Crystal & Symmetry & Case & Method & Calculated maximum gap around the Fermi energy [eV] & Calculated gap between the highest occupied and lowest unoccupied levels [eV] & expt. \\
\hline
ordered In$_{1.5}$Al$_{0.5}$O$_{3}$ & P-6m2 & neutral point defect V$_{\mathrm{O}}$ (next to 3 Al), 30-atom supercell & DFT-HSE06 & 2.240 & 0.000 & - \\
K2NiF4-type Ca2SiO4 & I4/mmm & Y substituting for Ca, 1 in 10 & DFT-PBEsol & 3.958 & 0.000 & - \\
Mo4S7Te & P3m1 & Re substituting for Mo (site 4 of 4), 1 in 12 & r2SCAN+rVV10 & 0.455 & 0.000 & - \\
AgZn$_{2}$InS$_{4}$ & I-42m & point defect Hg$_{\mathrm{Zn}}$, sublattice concentration 1/10 & GW (G₀W₀@r2SCAN) & 1.818 & 1.818 & undoped Ag0.5In0.5ZnS2 (alloy): optical gap = 1.95 eV (solid solution of ZnS and AgInS2) \\